First-principles data

## K<sub>2</sub>NaN<sub>9</sub> (space group C2/m)
PET-OMat-S (machine-learned potential) results
formation energy: -0.2 eV per atom

## In<sub>4</sub>AuCu (space group I422)
r²SCAN results
formation energy: -0.1 eV per atom

## CrNi<sub>5</sub> (space group F-43m)
r2SCAN+rVV10 results
remark: not the ground state
formation energy: 0.2 eV per atom

## MgZrFe<sub>4</sub> (space group F-43m)
MS0 results
formation energy: -0.1 eV per atom

## triclinic AgGaGeSeS3 (space group P1, #1)
r²SCAN results
formation energy: -0.5 eV per atom

## Ta<sub>2</sub>Nb<sub>2</sub>MoP<sub>5</sub> (space group P-6m2)
GGA-PBEsol results
formation energy: -1.0 eV per atom

## MgHfZrPd (space group P4mm)
HSE results
remark: doubtful: it includes the strain energy of another functional's geometry
formation energy: -0.5 eV per atom

## MgPbF<sub>6</sub> (space group Fm-3m)
r²SCAN results
formation energy: -2.7 eV per atom

## LiTaO<sub>2</sub> (space group P6<sub>3</sub>/mmc)
r²SCAN results
formation energy: -2.6 eV per atom

## In<sub>2</sub>Al<sub>3</sub>AsP<sub>4</sub> (space group R3m)
HSE results
formation energy: -0.5 eV per atom

## YHf2N3 (space group P-3m1)
r2SCAN+D3(BJ)-ATM results
formation energy: -2.0 eV per atom

## InGa<sub>2</sub>Al<sub>3</sub>N<sub>6</sub> (space group P3m1)
PET-OMAD-S (machine-learned potential) results
formation energy: -0.9 eV per atom

## ScCuSSe (space group C2/m)
optB88-vdW results
remark: doubtful: it includes the strain energy of another functional's geometry
formation energy: -1.3 eV per atom

## Pt2Pd2Zn (space group Immm)
RPA@r2SCAN results
formation energy: -0.3 eV per atom

## tetragonal BaPdSiGe2 (space group I4mm, tetragonal)
r2SCAN+SOC results
formation energy: -0.5 eV per atom

## CdPbPAs (space group R3m)
r²SCAN results
formation energy: 0.0 eV per atom